Relaxed structures from a DFT study of CH3CH(CH3)OH adsorbed on Ir(111) precovered with 7.8 Cl per nm²

They can include metastable forms and reference structures, such as a clean host or a free molecule. Learned potentials proposed many of the starting structures, and made any amorphous part.

A slab (C3Cl8H8Ir96O), relaxed in rev-vdW-DF2 with the first 64 atoms held:
116
Lattice="10.9144 0 0 -5.4572 9.4522 0 0 0 30" pbc="T T F"
Ir 1.364 0.788 6
Ir 4.093 0.788 6
Ir 6.822 0.788 6
Ir 9.55 0.788 6
Ir 0 3.151 6
Ir 2.729 3.151 6
Ir 5.457 3.151 6
Ir 8.186 3.151 6
Ir -1.364 5.514 6
Ir 1.364 5.514 6
Ir 4.093 5.514 6
Ir 6.822 5.514 6
Ir -2.729 7.877 6
Ir 0 7.877 6
Ir 2.729 7.877 6
Ir 5.457 7.877 6
Ir 0 0 8.228
Ir 2.729 0 8.228
Ir 5.457 0 8.228
Ir 8.186 0 8.228
Ir -1.364 2.363 8.228
Ir 1.364 2.363 8.228
Ir 4.093 2.363 8.228
Ir 6.822 2.363 8.228
Ir -2.729 4.726 8.228
Ir 0 4.726 8.228
Ir 2.729 4.726 8.228
Ir 5.457 4.726 8.228
Ir -4.093 7.089 8.228
Ir -1.364 7.089 8.228
Ir 1.364 7.089 8.228
Ir 4.093 7.089 8.228
Ir 0 1.575 10.456
Ir 2.729 1.575 10.456
Ir 5.457 1.575 10.456
Ir 8.186 1.575 10.456
Ir -1.364 3.938 10.456
Ir 1.364 3.938 10.456
Ir 4.093 3.938 10.456
Ir 6.822 3.938 10.456
Ir -2.729 6.301 10.456
Ir 0 6.301 10.456
Ir 2.729 6.301 10.456
Ir 5.457 6.301 10.456
Ir -4.093 8.665 10.456
Ir -1.364 8.665 10.456
Ir 1.364 8.665 10.456
Ir 4.093 8.665 10.456
Ir 1.364 0.788 12.684
Ir 4.093 0.788 12.684
Ir 6.822 0.788 12.684
Ir 9.55 0.788 12.684
Ir 0 3.151 12.684
Ir 2.729 3.151 12.684
Ir 5.457 3.151 12.684
Ir 8.186 3.151 12.684
Ir -1.364 5.514 12.684
Ir 1.364 5.514 12.684
Ir 4.093 5.514 12.684
Ir 6.822 5.514 12.684
Ir -2.729 7.877 12.684
Ir 0 7.877 12.684
Ir 2.729 7.877 12.684
Ir 5.457 7.877 12.684
Ir 1.372 2.376 14.908
Ir 6.829 2.375 14.906
Ir -2.716 4.715 14.898
Ir -0.006 4.715 14.899
Ir 2.741 4.716 14.899
Ir 5.451 4.714 14.898
Ir -4.086 7.102 14.909
Ir 1.371 7.103 14.908
Ir -2.716 9.442 14.9
Ir -0.006 9.441 14.898
Ir 2.742 9.442 14.898
Ir 5.451 9.44 14.9
Ir 4.098 2.344 14.953
Ir 9.555 2.344 14.953
Ir -1.36 7.069 14.954
Ir 4.097 7.07 14.951
Ir -0.008 1.571 17.076
Ir 2.756 1.572 17.078
Ir 5.45 1.573 17.075
Ir 8.213 1.573 17.078
Ir -1.351 3.911 17.146
Ir 1.373 3.912 17.062
Ir 4.103 3.911 17.148
Ir 6.829 3.912 17.061
Ir -2.701 6.298 17.082
Ir -0.008 6.299 17.077
Ir 2.756 6.298 17.078
Ir 5.449 6.296 17.078
Ir -4.083 8.636 17.067
Ir -1.352 8.636 17.147
Ir 1.373 8.638 17.062
Ir 4.104 8.637 17.144
Cl 1.372 0.82 18.985
Cl 6.834 0.832 18.979
Cl 1.371 5.546 18.982
Cl 6.829 5.506 18.961
Cl -1.353 3.694 19.459
Cl 4.098 3.691 19.464
Cl 4.077 8.424 19.459
Cl -1.318 8.469 19.481
H -4.352 7.854 20.759
H -2.307 6.839 21.082
O -3.057 6.428 21.552
H 5.286 5.942 21.696
C -4.064 7.442 21.747
H -2.656 9.052 22.151
C 5.648 6.745 22.356
H 4.827 7.459 22.512
C -3.535 8.579 22.614
H -4.306 9.354 22.744
H 5.919 6.301 23.326
H -3.246 8.2 23.605

A slab (C3Cl8H8Ir96O), relaxed in rev-vdW-DF2 with the first 64 atoms held:
116
Lattice="10.9144 0 0 -5.4572 9.4522 0 0 0 30" pbc="T T F"
Ir 1.364 0.788 6
Ir 4.093 0.788 6
Ir 6.822 0.788 6
Ir 9.55 0.788 6
Ir 0 3.151 6
Ir 2.729 3.151 6
Ir 5.457 3.151 6
Ir 8.186 3.151 6
Ir -1.364 5.514 6
Ir 1.364 5.514 6
Ir 4.093 5.514 6
Ir 6.822 5.514 6
Ir -2.729 7.877 6
Ir 0 7.877 6
Ir 2.729 7.877 6
Ir 5.457 7.877 6
Ir 0 0 8.228
Ir 2.729 0 8.228
Ir 5.457 0 8.228
Ir 8.186 0 8.228
Ir -1.364 2.363 8.228
Ir 1.364 2.363 8.228
Ir 4.093 2.363 8.228
Ir 6.822 2.363 8.228
Ir -2.729 4.726 8.228
Ir 0 4.726 8.228
Ir 2.729 4.726 8.228
Ir 5.457 4.726 8.228
Ir -4.093 7.089 8.228
Ir -1.364 7.089 8.228
Ir 1.364 7.089 8.228
Ir 4.093 7.089 8.228
Ir 0 1.575 10.456
Ir 2.729 1.575 10.456
Ir 5.457 1.575 10.456
Ir 8.186 1.575 10.456
Ir -1.364 3.938 10.456
Ir 1.364 3.938 10.456
Ir 4.093 3.938 10.456
Ir 6.822 3.938 10.456
Ir -2.729 6.301 10.456
Ir 0 6.301 10.456
Ir 2.729 6.301 10.456
Ir 5.457 6.301 10.456
Ir -4.093 8.665 10.456
Ir -1.364 8.665 10.456
Ir 1.364 8.665 10.456
Ir 4.093 8.665 10.456
Ir 1.364 0.788 12.684
Ir 4.093 0.788 12.684
Ir 6.822 0.788 12.684
Ir 9.55 0.788 12.684
Ir 0 3.151 12.684
Ir 2.729 3.151 12.684
Ir 5.457 3.151 12.684
Ir 8.186 3.151 12.684
Ir -1.364 5.514 12.684
Ir 1.364 5.514 12.684
Ir 4.093 5.514 12.684
Ir 6.822 5.514 12.684
Ir -2.729 7.877 12.684
Ir 0 7.877 12.684
Ir 2.729 7.877 12.684
Ir 5.457 7.877 12.684
Ir 0.005 0.003 14.86
Ir -1.353 2.368 14.947
Ir 1.37 2.365 14.939
Ir 4.093 2.36 14.863
Ir 6.839 2.364 14.875
Ir 2.726 4.717 14.932
Ir 5.472 4.736 14.882
Ir 4.091 7.085 14.866
Ir -2.731 9.432 14.887
Ir 0.004 9.445 14.906
Ir 2.733 9.447 14.866
Ir -2.713 4.725 14.969
Ir 0.007 4.724 14.993
Ir -4.086 7.082 14.958
Ir -1.357 7.075 14.982
Ir 1.362 7.079 14.953
Ir 5.481 1.572 16.999
Ir 4.102 3.925 17.032
Ir 4.102 8.659 16.996
Ir 8.203 1.546 17.074
Ir 0.006 1.555 17.076
Ir 2.752 1.55 17.059
Ir 6.846 3.947 17.072
Ir 2.756 6.307 17.08
Ir 5.454 6.317 17.096
Ir -4.123 8.656 17.079
Ir -1.369 8.659 17.098
Ir 1.395 8.668 17.084
Ir -1.361 3.905 17.171
Ir 1.411 3.909 17.154
Ir -2.744 6.313 17.181
Ir 0.03 6.321 17.172
Cl 5.519 3.231 18.995
Cl 0.31 0.307 19.127
Cl 7.549 0.366 19.14
Cl 3.63 0.475 19.117
Cl 4.05 6.476 19.134
O -2.729 6.228 19.34
Cl 1.801 3.681 19.423
Cl 0.292 6.621 19.448
Cl -1.514 3.572 19.501
H -2.256 5.386 19.604
H -4.06 7.593 20.067
H 5.934 5.295 20.533
C -3.418 6.815 20.501
H -1.726 8.122 20.926
C 6.67 5.751 21.202
C -2.388 7.419 21.442
H 7.322 4.959 21.603
H -1.77 6.629 21.894
H 6.131 6.207 22.046
H -2.911 7.954 22.25

A slab (C3Cl8H8Ir96O), relaxed in rev-vdW-DF2 with the first 64 atoms held:
116
Lattice="10.9144 0 0 -5.4572 9.4522 0 0 0 30" pbc="T T F"
Ir 1.364 0.788 6
Ir 4.093 0.788 6
Ir 6.822 0.788 6
Ir 9.55 0.788 6
Ir 0 3.151 6
Ir 2.729 3.151 6
Ir 5.457 3.151 6
Ir 8.186 3.151 6
Ir -1.364 5.514 6
Ir 1.364 5.514 6
Ir 4.093 5.514 6
Ir 6.822 5.514 6
Ir -2.729 7.877 6
Ir 0 7.877 6
Ir 2.729 7.877 6
Ir 5.457 7.877 6
Ir 0 0 8.228
Ir 2.729 0 8.228
Ir 5.457 0 8.228
Ir 8.186 0 8.228
Ir -1.364 2.363 8.228
Ir 1.364 2.363 8.228
Ir 4.093 2.363 8.228
Ir 6.822 2.363 8.228
Ir -2.729 4.726 8.228
Ir 0 4.726 8.228
Ir 2.729 4.726 8.228
Ir 5.457 4.726 8.228
Ir -4.093 7.089 8.228
Ir -1.364 7.089 8.228
Ir 1.364 7.089 8.228
Ir 4.093 7.089 8.228
Ir 0 1.575 10.456
Ir 2.729 1.575 10.456
Ir 5.457 1.575 10.456
Ir 8.186 1.575 10.456
Ir -1.364 3.938 10.456
Ir 1.364 3.938 10.456
Ir 4.093 3.938 10.456
Ir 6.822 3.938 10.456
Ir -2.729 6.301 10.456
Ir 0 6.301 10.456
Ir 2.729 6.301 10.456
Ir 5.457 6.301 10.456
Ir -4.093 8.665 10.456
Ir -1.364 8.665 10.456
Ir 1.364 8.665 10.456
Ir 4.093 8.665 10.456
Ir 1.364 0.788 12.684
Ir 4.093 0.788 12.684
Ir 6.822 0.788 12.684
Ir 9.55 0.788 12.684
Ir 0 3.151 12.684
Ir 2.729 3.151 12.684
Ir 5.457 3.151 12.684
Ir 8.186 3.151 12.684
Ir -1.364 5.514 12.684
Ir 1.364 5.514 12.684
Ir 4.093 5.514 12.684
Ir 6.822 5.514 12.684
Ir -2.729 7.877 12.684
Ir 0 7.877 12.684
Ir 2.729 7.877 12.684
Ir 5.457 7.877 12.684
Ir 0.007 0.017 14.898
Ir 4.098 2.348 14.914
Ir 6.828 2.35 14.913
Ir 1.385 2.355 14.887
Ir 9.543 2.355 14.886
Ir 0.006 4.734 14.897
Ir 5.463 4.725 14.867
Ir 8.191 4.71 14.948
Ir -4.075 7.085 14.91
Ir 1.378 7.074 14.946
Ir 4.089 7.087 14.894
Ir 0.006 9.439 14.865
Ir 2.738 9.438 14.944
Ir 2.733 4.71 14.951
Ir -1.361 7.074 14.955
Ir -2.729 9.431 14.952
Ir 5.468 1.525 17.034
Ir 0.009 1.571 17.028
Ir 5.471 6.289 17.022
Ir 2.744 1.564 17.142
Ir -1.382 3.94 17.06
Ir 1.404 3.938 17.068
Ir 4.113 3.936 17.078
Ir 6.822 3.945 17.082
Ir 2.77 6.294 17.132
Ir -1.363 8.646 17.09
Ir -4.094 8.66 17.108
Ir 1.384 8.65 17.078
Ir 4.118 8.67 17.079
Ir 8.193 1.568 17.152
Ir -2.746 6.282 17.157
Ir 0.027 6.287 17.157
Cl 0.006 3.158 18.941
Cl 0.01 9.386 19.002
Cl 5.473 3.722 19.091
Cl 5.44 8.783 19.12
O -2.712 5.924 19.289
Cl 3.239 6.255 19.411
Cl 2.748 1.612 19.472
Cl 8.202 1.56 19.481
H -1.737 6.005 19.537
Cl 0.118 6.27 19.523
H 6.372 6.421 20.068
H -2.963 8.438 20.186
C -3.515 6.346 20.454
C -3.016 7.68 20.977
H 7.226 4.263 21.064
H -2.015 7.571 21.422
C 7.508 5.235 21.486
H -3.698 8.051 21.758
H -2.376 5.165 21.868
H 6.844 5.458 22.334

A slab (C3Cl8H8Ir96O), relaxed in rev-vdW-DF2 with the first 64 atoms held:
116
Lattice="10.9144 0 0 -5.4572 9.4522 0 0 0 30" pbc="T T F"
Ir 1.364 0.788 6
Ir 4.093 0.788 6
Ir 6.822 0.788 6
Ir 9.55 0.788 6
Ir 0 3.151 6
Ir 2.729 3.151 6
Ir 5.457 3.151 6
Ir 8.186 3.151 6
Ir -1.364 5.514 6
Ir 1.364 5.514 6
Ir 4.093 5.514 6
Ir 6.822 5.514 6
Ir -2.729 7.877 6
Ir 0 7.877 6
Ir 2.729 7.877 6
Ir 5.457 7.877 6
Ir 0 0 8.228
Ir 2.729 0 8.228
Ir 5.457 0 8.228
Ir 8.186 0 8.228
Ir -1.364 2.363 8.228
Ir 1.364 2.363 8.228
Ir 4.093 2.363 8.228
Ir 6.822 2.363 8.228
Ir -2.729 4.726 8.228
Ir 0 4.726 8.228
Ir 2.729 4.726 8.228
Ir 5.457 4.726 8.228
Ir -4.093 7.089 8.228
Ir -1.364 7.089 8.228
Ir 1.364 7.089 8.228
Ir 4.093 7.089 8.228
Ir 0 1.575 10.456
Ir 2.729 1.575 10.456
Ir 5.457 1.575 10.456
Ir 8.186 1.575 10.456
Ir -1.364 3.938 10.456
Ir 1.364 3.938 10.456
Ir 4.093 3.938 10.456
Ir 6.822 3.938 10.456
Ir -2.729 6.301 10.456
Ir 0 6.301 10.456
Ir 2.729 6.301 10.456
Ir 5.457 6.301 10.456
Ir -4.093 8.665 10.456
Ir -1.364 8.665 10.456
Ir 1.364 8.665 10.456
Ir 4.093 8.665 10.456
Ir 1.364 0.788 12.684
Ir 4.093 0.788 12.684
Ir 6.822 0.788 12.684
Ir 9.55 0.788 12.684
Ir 0 3.151 12.684
Ir 2.729 3.151 12.684
Ir 5.457 3.151 12.684
Ir 8.186 3.151 12.684
Ir -1.364 5.514 12.684
Ir 1.364 5.514 12.684
Ir 4.093 5.514 12.684
Ir 6.822 5.514 12.684
Ir -2.729 7.877 12.684
Ir 0 7.877 12.684
Ir 2.729 7.877 12.684
Ir 5.457 7.877 12.684
Ir 2.736 0.012 14.909
Ir 8.193 0.013 14.907
Ir -1.352 2.352 14.898
Ir 1.358 2.351 14.899
Ir 4.106 2.352 14.899
Ir 6.815 2.351 14.899
Ir -2.722 4.739 14.909
Ir 2.736 4.739 14.907
Ir -1.352 7.079 14.9
Ir 1.359 7.079 14.897
Ir 4.106 7.08 14.897
Ir 6.815 7.077 14.9
Ir 0.004 4.705 14.952
Ir 5.462 4.706 14.953
Ir 0.004 9.433 14.954
Ir 5.461 9.434 14.952
Ir 0.012 1.548 17.147
Ir 2.737 1.548 17.064
Ir 5.468 1.547 17.148
Ir 8.195 1.548 17.062
Ir -1.337 3.935 17.079
Ir 1.357 3.934 17.074
Ir 4.119 3.934 17.078
Ir 6.812 3.935 17.076
Ir -2.719 6.274 17.068
Ir 0.014 6.274 17.142
Ir 2.738 6.275 17.06
Ir 5.467 6.275 17.142
Ir -4.1 8.659 17.076
Ir -1.338 8.659 17.082
Ir 1.356 8.661 17.076
Ir 4.12 8.662 17.078
Cl 2.736 3.177 18.98
Cl 8.191 3.162 18.977
Cl -2.728 7.903 18.982
Cl 2.739 7.92 18.98
Cl 0.007 1.332 19.462
Cl 5.464 1.326 19.463
Cl 0.076 6.026 19.467
Cl 5.432 6.052 19.452
H 7.847 5.278 20.791
H -1.3 6.725 21.342
H -0.935 4.338 21.698
C -2.768 5.509 21.836
O -2.128 6.797 21.855
H 8.576 3.437 22.317
C -1.832 4.414 22.333
H 6.265 6.463 22.314
H 6.305 4.709 22.643
C 6.892 5.638 22.681
H -1.513 4.625 23.365
H 7.159 5.844 23.728

A slab (C3Cl8H8Ir96O), relaxed in rev-vdW-DF2 with the first 64 atoms held:
116
Lattice="10.9144 0 0 -5.4572 9.4522 0 0 0 30" pbc="T T F"
Ir 1.364 0.788 6
Ir 4.093 0.788 6
Ir 6.822 0.788 6
Ir 9.55 0.788 6
Ir 0 3.151 6
Ir 2.729 3.151 6
Ir 5.457 3.151 6
Ir 8.186 3.151 6
Ir -1.364 5.514 6
Ir 1.364 5.514 6
Ir 4.093 5.514 6
Ir 6.822 5.514 6
Ir -2.729 7.877 6
Ir 0 7.877 6
Ir 2.729 7.877 6
Ir 5.457 7.877 6
Ir 0 0 8.228
Ir 2.729 0 8.228
Ir 5.457 0 8.228
Ir 8.186 0 8.228
Ir -1.364 2.363 8.228
Ir 1.364 2.363 8.228
Ir 4.093 2.363 8.228
Ir 6.822 2.363 8.228
Ir -2.729 4.726 8.228
Ir 0 4.726 8.228
Ir 2.729 4.726 8.228
Ir 5.457 4.726 8.228
Ir -4.093 7.089 8.228
Ir -1.364 7.089 8.228
Ir 1.364 7.089 8.228
Ir 4.093 7.089 8.228
Ir 0 1.575 10.456
Ir 2.729 1.575 10.456
Ir 5.457 1.575 10.456
Ir 8.186 1.575 10.456
Ir -1.364 3.938 10.456
Ir 1.364 3.938 10.456
Ir 4.093 3.938 10.456
Ir 6.822 3.938 10.456
Ir -2.729 6.301 10.456
Ir 0 6.301 10.456
Ir 2.729 6.301 10.456
Ir 5.457 6.301 10.456
Ir -4.093 8.665 10.456
Ir -1.364 8.665 10.456
Ir 1.364 8.665 10.456
Ir 4.093 8.665 10.456
Ir 1.364 0.788 12.684
Ir 4.093 0.788 12.684
Ir 6.822 0.788 12.684
Ir 9.55 0.788 12.684
Ir 0 3.151 12.684
Ir 2.729 3.151 12.684
Ir 5.457 3.151 12.684
Ir 8.186 3.151 12.684
Ir -1.364 5.514 12.684
Ir 1.364 5.514 12.684
Ir 4.093 5.514 12.684
Ir 6.822 5.514 12.684
Ir -2.729 7.877 12.684
Ir 0 7.877 12.684
Ir 2.729 7.877 12.684
Ir 5.457 7.877 12.684
Ir 2.735 0.014 14.908
Ir 8.193 0.014 14.909
Ir -1.352 2.353 14.9
Ir 1.36 2.354 14.897
Ir 4.107 2.354 14.899
Ir 6.815 2.351 14.9
Ir -2.721 4.739 14.908
Ir 2.736 4.739 14.906
Ir -1.352 7.079 14.899
Ir 1.358 7.077 14.898
Ir 4.105 7.078 14.898
Ir 6.815 7.078 14.899
Ir 0.005 4.707 14.954
Ir 5.463 4.709 14.954
Ir 0.004 9.433 14.952
Ir 5.462 9.433 14.955
Ir 0.013 1.548 17.149
Ir 5.468 1.55 17.143
Ir 8.197 1.547 17.067
Ir 2.738 1.55 17.061
Ir -1.337 3.934 17.08
Ir 1.357 3.938 17.074
Ir 4.12 3.938 17.077
Ir 6.813 3.935 17.076
Ir -2.721 6.275 17.063
Ir 0.008 6.274 17.148
Ir 2.737 6.278 17.063
Ir 5.47 6.275 17.149
Ir -4.101 8.663 17.076
Ir -1.339 8.662 17.078
Ir 1.352 8.662 17.076
Ir 4.121 8.662 17.081
Cl 2.724 7.856 18.948
Cl 2.748 3.201 18.98
Cl 8.193 3.179 18.985
Cl -2.722 7.909 18.982
Cl 5.454 1.32 19.448
Cl 0.083 1.374 19.487
Cl 0.002 6.052 19.466
Cl 5.467 6.068 19.47
H 9.128 0.752 20.659
O 8.355 0.333 21.092
H 4.039 8.11 21.58
H 1.602 7.658 21.876
C 3.394 8.862 22.081
H 10.538 0.649 22.671
C 2.177 8.165 22.664
C 9.677 0.141 23.132
H 1.519 8.901 23.149
H 2.48 7.418 23.411
H 9.06 0.896 23.642
H 4.606 8.888 23.883

A slab (Cl8Ir96), relaxed in rev-vdW-DF2 with the first 64 atoms held:
104
Lattice="10.9144 0 0 -5.4572 9.4522 0 0 0 30" pbc="T T F"
Ir 1.364 0.788 6
Ir 4.093 0.788 6
Ir 6.822 0.788 6
Ir 9.55 0.788 6
Ir 0 3.151 6
Ir 2.729 3.151 6
Ir 5.457 3.151 6
Ir 8.186 3.151 6
Ir -1.364 5.514 6
Ir 1.364 5.514 6
Ir 4.093 5.514 6
Ir 6.822 5.514 6
Ir -2.729 7.877 6
Ir 0 7.877 6
Ir 2.729 7.877 6
Ir 5.457 7.877 6
Ir 0 0 8.228
Ir 2.729 0 8.228
Ir 5.457 0 8.228
Ir 8.186 0 8.228
Ir -1.364 2.363 8.228
Ir 1.364 2.363 8.228
Ir 4.093 2.363 8.228
Ir 6.822 2.363 8.228
Ir -2.729 4.726 8.228
Ir 0 4.726 8.228
Ir 2.729 4.726 8.228
Ir 5.457 4.726 8.228
Ir -4.093 7.089 8.228
Ir -1.364 7.089 8.228
Ir 1.364 7.089 8.228
Ir 4.093 7.089 8.228
Ir 0 1.575 10.456
Ir 2.729 1.575 10.456
Ir 5.457 1.575 10.456
Ir 8.186 1.575 10.456
Ir -1.364 3.938 10.456
Ir 1.364 3.938 10.456
Ir 4.093 3.938 10.456
Ir 6.822 3.938 10.456
Ir -2.729 6.301 10.456
Ir 0 6.301 10.456
Ir 2.729 6.301 10.456
Ir 5.457 6.301 10.456
Ir -4.093 8.665 10.456
Ir -1.364 8.665 10.456
Ir 1.364 8.665 10.456
Ir 4.093 8.665 10.456
Ir 1.364 0.788 12.684
Ir 4.093 0.788 12.684
Ir 6.822 0.788 12.684
Ir 9.55 0.788 12.684
Ir 0 3.151 12.684
Ir 2.729 3.151 12.684
Ir 5.457 3.151 12.684
Ir 8.186 3.151 12.684
Ir -1.364 5.514 12.684
Ir 1.364 5.514 12.684
Ir 4.093 5.514 12.684
Ir 6.822 5.514 12.684
Ir -2.729 7.877 12.684
Ir 0 7.877 12.684
Ir 2.729 7.877 12.684
Ir 5.457 7.877 12.684
Ir 0.001 0.007 14.863
Ir 1.368 2.366 14.949
Ir 4.09 2.361 14.871
Ir 6.836 2.361 14.881
Ir -2.716 4.713 14.936
Ir 2.724 4.718 14.941
Ir 5.464 4.735 14.884
Ir -1.344 7.087 14.941
Ir 4.085 7.086 14.873
Ir 6.816 7.087 14.932
Ir -2.733 9.437 14.89
Ir 0.005 9.449 14.91
Ir 2.733 9.446 14.871
Ir -1.352 2.37 14.956
Ir 0.008 4.724 14.988
Ir 1.365 7.077 14.965
Ir 5.476 1.574 17.007
Ir 4.097 3.922 17.042
Ir 4.101 8.661 17.005
Ir 2.749 1.548 17.073
Ir 8.202 1.549 17.082
Ir 0.004 1.555 17.09
Ir 6.846 3.965 17.075
Ir -2.745 6.308 17.072
Ir 2.754 6.307 17.101
Ir 5.466 6.319 17.102
Ir -4.117 8.64 17.082
Ir -1.384 8.646 17.099
Ir 1.391 8.666 17.094
Ir -1.382 3.929 17.163
Ir 1.399 3.913 17.163
Ir 0.002 6.325 17.167
Cl 5.493 3.283 19.002
Cl 0.296 0.232 19.108
Cl 3.625 0.446 19.124
Cl 7.521 0.367 19.138
Cl 4.088 6.43 19.142
Cl 1.683 3.714 19.438
Cl -1.711 3.781 19.44
Cl -0.011 6.646 19.448
